| Compound | Case | Theory | Remark | Result |
|---|---|---|---|---|
| bare Mo(110) | MoCl5 adsorbed on a full inhibitor layer of hexanethiol (bound by HexSH → C6H13S* + ½ H2; 5.9 per nm²), 1.54 nm² cell | r2SCAN+rVV10 | the adsorbed precursor is ionized, so this holds only at about one per cell | shortest Mo–H distance between the molecule and an inhibitor (Mo in the molecule, H in the inhibitor) 2.79 Å; elevation of the precursor's Mo above the highest non-hydrogen atom of the undisturbed layer 3.0 Å; q_Bader of the adsorbed molecule -0.59 e |
| bare Cu(111) | reaction [C4H9S]* + Cu(hfac)2 → hfac* + [C4H9S]Cu(hfac)* (Cu(hfac)2 = bis(hexafluoroacetylacetonato)copper) at a full inhibitor layer of butanethiol (bound by BuSH → C4H9S* + ½ H2; 6.1 per nm²), 1.48 nm² cell | r2SCAN+rVV10 | not checked against measurements; a product has no bond to the surface, and might desorb; a surface atom is drawn up, over an unknown barrier | reaction energy to the adsorbed products, relative to the separated reactants 0.76 eV; overall reaction energy, separated reactants to separated products 3.62 eV |
| bare W(110) surface | MoOCl4 adsorbed on a full inhibitor layer of butanethiol (bound by BuSH → C4H9S* + ½ H2; 6.1 per nm²), less one molecule per cell,, 1.48 nm² surface unit cell | rev-vdW-DF2//r2SCAN+rVV10 | not checked against measurements; the reference layer relaxed to a lower form | energy of molecular adsorption, with negative values meaning bound -3.41 eV |
| bare Ru(0001) surface | bis(cyclopentadienyl)nickel adsorbed on a full inhibitor layer of aniline (bound by aniline → C6H6N* + ½ H2; 1.9 per nm²), less one molecule per cell,, at a gas pressure of 10 Pa, in a 1.57 nm² simulation cell | transition-state theory on r2SCAN+rVV10 | not checked against measurements; with estimated vibrations | base-10 logarithm of the equilibrium fractional coverage of the intact adsorbate at 250 °C, without reactions 0.0 |